Computed values

r2SCAN+rVV10 with HSE06 band edges predicts that β-SiB3(100) covered by tetragonal AgGaSe2(101) has a VBO (film − the substrate) of 0.33 eV and a CBO (film − the substrate) of -0.47 eV. r2SCAN+rVV10 with HSE06 band edges predicts that I4mm BaSrTi2O6(100) [perovskite (110)] on Pm-3m Rb3AuO(110) has a VBO (film − the substrate) of -2.62 eV and a CBO (film − the substrate) of -0.29 eV. r2SCAN+rVV10 with HSE06 band edges gives monoclinic As2Se3(010) covered by cubic BAs(110) a VBO (film − the substrate) of 0.59 eV and a CBO (film − the substrate) of 0.38 eV. r2SCAN+rVV10 with HSE06 band edges gives tetragonal BaSrTi2O6(110) [perovskite (100)] covered by tetragonal BiOBr(001) a VBO (film − the substrate) of -1.31 eV.